Computed values

Ti6AuSn (space group Pm-3), (312) surface by r2SCAN -> work function 3.6 eV
Sn13O10F6 (space group C2/c) by r2SCAN -> energy of formation -1.6 eV per atom
Ca-Hf-Ti-Al compound CaHf15Ti16Al16 (space group P-3m1, #164) by r2SCAN -> volume 18 Å³ per atom
BaAs2O6 (space group C2/c, #15) by HSE06 -> theoretical band gap 5.1 eV
K2CuAsSe4 (space group Fddd) by r2SCAN -> volume 28 Å³ per atom
Rb16K7InRh8Cl48 (space group P-3m1, #164) by r2SCAN -> theoretical band gap 1.7 eV
RbZnP (rubidium zinc phosphide) (space group P63/mmc, #194), (0001) face by r2SCAN -> surface energy 0.5 J/m²
Ta-Tc compound Ta3Tc (space group P4/mmm, #123), (110) face by r2SCAN -> work function 4.7 eV